ZnBeGe₂N₄ (I4̄, No. 82), Mn interstitial / r²SCAN / relaxation volume of one Mn interstitial: 19.9 Å^3 / difference in total cell magnetic moment (with minus without one interstitial Mn atom): 3 μB